Calculated properties

bare TiN(100) slab, reaction Ir(acac)3 → IrC5H7O2* + C5H7O2* + C5H7O2* (in which further bonds part too; Ir(acac)3 = tris(acetylacetonato)iridium), A = 1.78 nm² per cell
functional: rev-vdW-DF2//r²SCAN+rVV10
remark: not checked against measurements; other bonds change too
adsorbed-product state energy with respect to the isolated reactants (with annealing of the surface): -4.76 eV